Computed values

| crystal | space group | case | method | remark | result |
|---|---|---|---|---|---|
| Au6Si | P4/mmm | Pt substituting for Au (site 2 of 3), 1 in 24 | r²SCAN | - | average DOS within approximately ±0.4 eV of the Fermi level 0.330 states/eV per atom |
| Cu6As2PS7 | Pm | far pair | PET-OMat-S (machine-learned potential) | - | binding energy Eb of the defect pair (negative for attraction) -0.040 eV |
| Hf2Ge | I4/mcm | yttrium at the hafnium position, 1/16 substitution | r²SCAN | - | a-axis lattice constant 6.644 Å; unit-cell edge length c 5.309 Å; average bond length at the dopant site (15 nearest neighbors) 3.252 Å; per-atom volume change ΔV/V0 1.729 % |
| TiSi4C5 | Imm2 | - | PBEsol | - | computed maximum gap around the Fermi energy 1.182 eV; computed energy gap between occupied and unoccupied states 1.182 eV |
| YPd7 | Fm-3m | La substituting for Y, 1 in 4 | r2SCAN+SOC | - | average DOS within approximately ±0.4 eV of the Fermi level 1.012 states/eV per atom |
| RhCo2Pt | I-4m2 | - | SevenNet-0 (machine-learned potential) | - | B0 232 GPa |
| chalcopyrite CdSiP2 | - | antimony at the silicon position, 1/8 substitution | r2SCAN+D3(BJ) | - | substitutional energy 2.35 eV |
| SnZr4C2Sb | P-6m2 | neutral zirconium vacancy (site 2 of 2), vs. pure elements, 32 atoms/cell | HSE06 | doubtful: it includes the strain energy of another functional's geometry | defect formation enthalpy ΔHf 4.75 eV |